Calculated properties

[PBE+D4] B2PSb (P-4m2): volume = 14.4 Å³ per atom
[DFT-LDA] titanium molybdenum sulfide (TiMoS4) (R3m), P replacing S (site 2 of 4), 1 of 16 replaced (remark: doubtful: it includes the strain energy of another functional's geometry): substitution energy = 2.33 eV
[DFT (PBEsol)] strontium copper antimonide (SrCuSb) (P6_3/mmc): energy of formation = -0.71 eV per atom
[DFT (PBE)] As6B5Ga (Cm), Se replacing As (site 5 of 6), 1 of 18 replaced: substitution energy = 1.48 eV
[DFT (PBE)] hafnium titanium niobium nitride (HfTi2NbN4) (P3m1), neutral Hf vacancy, periodic cell with 32 atoms: mean outward shift of the defect site's first shell of neighbours = 0.057 Å, largest shift of a host atom = 0.062 Å
[SevenNet-l3i5+D3(BJ) (machine-learned potential)] calcium hafnium tin oxide (Ca4Hf3SnO12) (P-1): energy of formation = -3.22 eV per atom
[SevenNet-0+D3(BJ) (machine-learned potential)] hafnium tin oxide (HfSnO4) (Cmmm): volume = 12.5 Å³ per atom
[DFT (PBEsol)] CoGeNiSi (P2_1/m), (010) surface plane, 4.9 Å thin film: mean distance to the nearest neighbour = 2.246 Å, distance between the film's outermost nuclei = 3.210 Å, shortest distance between two atoms = 2.209 Å
[DFT (PBE)] ordered InP0.5Sb0.5 (R3m), (11-20) surface plane, 4.4 Å thin film: electron affinity = 3.64 eV
[DFT (r2SCAN)] scandium indium copper oxide (ScIn2Cu3O6) (C2/m), (010) surface plane, 9.8 Å thin film: electron affinity = 3.49 eV
[DFT (PBE)] vanadium oxide (VO2), film, in (100) orientation,, around 9 angstroms thick, outermost oxygen swapped out for selenium: mean distance to the nearest neighbour = 1.948 Å, height between the outermost atoms = 10.39 Å, distance from a replaced site to the nearest atom of the rest of the film = 2.443 Å
[PBE+D3(BJ)] ordered HfS0.5SeTe0.5 (P3m1), biaxially strained by +1.2% in the ordered crystal's own (0001) plane: lattice constant a = 3.755 Å, lattice constant c = 12.27 Å
[HSE06@PBE] GeS, neutral S on the Ge site in a sheet, periodic cell with 32 atoms (remark: doubtful): ionization potential = 5.47 eV
[DFT (PBE)] In3P2As (P3m1): lattice constant a = 4.269 Å, lattice constant c = 10.46 Å
[HSE06@PBE] 2H-S2Sn (P-3m1), free-standing 2D crystal, layer count 5: ionization potential = 7.20 eV [observed: S2Sn (P-3m1): ionisation energy = 6.54 eV]
[DFT (PBEsol)] ordered In0.4Ga0.6P (R3m): theoretical widest gap near the Fermi level = 0.781 eV, theoretical gap between filled and empty levels = 0.781 eV [observed: In0.4Ga0.6P (alloy, F-43m): optical gap = 1.85 eV (approximate, 3.5-4 nm film made by ion implantation on GaP(111), optical absorption)]
[DFT (PBEsol)] corundum-type Ga2O3, (0001) surface plane, 4.5 Å thin film: ionization potential = 6.21 eV
[WC] Sn3Si8Ge (P31m), Sb substituting for Si (next to 1 Si and 3 Sn), 12.5% Sb: theoretical gap between filled and empty levels = 0.000 eV
[LAK] MgCd2SeTe2 (Cm), (010) surface, 6.7 Å film: ionization potential = 5.80 eV
[DFT-LDA] Se2SnTe2Zr (P2/m): volume = 28.2 Å³ per atom
[DFT (PBEsol)] lanthanum platinum germanide (LaPtGe) (I4_1md), (110) surface plane, 6.1 Å thin film: work function = 3.54 eV
[DFT (r2SCAN)] cesium selenide (Cs2Se) (Pnma), neutral Cs vacancy (4-fold site), periodic cell with 24 atoms: net spin moment of the cell = 0.987 μB, largest spin moment on one atom = 0.113 μB
[DFT-LDA] 2H-LiNbS2 (P63/mmc), (11-20) surface, 8.3 Å film (remark: doubtful: it includes the strain energy of another functional's geometry): surface energy = 1.93 J/m²
[DFT-LDA] aluminum indium oxide (AlInO3) (R3c): energy of formation = -2.56 eV per atom
[PET-OMat-S (machine-learned potential)] zirconium molybdenum carbide (Zr3MoC4) (R-3m): bulk modulus = 240 GPa
[RPBE] alpha-Zr, (10-10) surface plane, 11.0 Å thin film: work function = 3.67 eV [observed: Zr (P63/mmc): work function = 4.2 eV]
[DFT (PBE)] ordered SrZr0.5Ti0.5O3 (I4/m), (100) surface plane, 8.5 Å thin film: ionization potential = 5.95 eV
[PET-OMAD-S (machine-learned potential)] ordered Sn0.5Si0.5O2 (I4_1/amd): volume = 10.7 Å³ per atom
[PBE+D3(BJ)] ordered Hf0.75Zr0.25Se2 (P2/m), neutral Hf vacancy (site 3 of 3), periodic cell with 24 atoms: mean outward shift of the defect site's first shell of neighbours = -0.054 Å, largest shift of a host atom = 0.106 Å
[revPBE] GeSiW (I4mm): density of states within about 0.2 eV of the Fermi level = 0.173 states/eV per atom, mean Fermi velocity = 4.753 10⁵ m/s
[DFT (PBEsol)] InGaPAs (R3m), neutral In-on-As antisite, 28-atom cell (remark: doubtful): net spin moment of the cell = 0.283 μB, largest spin moment on one atom = 0.060 μB
[DFT (r2SCAN)] Mg2ZnO3 (P-6m2), Cu substituting for Zn, 1 in 6: net spin moment of the cell = 1.001 μB, largest spin moment on one atom = 0.637 μB